Within optB88-vdW on rev-vdW-DF2 geometries, an ordered monolayer of the carboxylic acid C12H24O2 (R-COOH → RCOO* + ½ H2, R = undecyl) on clean Ni(111) single-crystal surface (coverage 5.5 molecules nm⁻², 2 per surface cell) (remark: not checked against measurements; noisy by about 0.05 eV) is found to have a work function of the uncoated surface of 5.39 eV.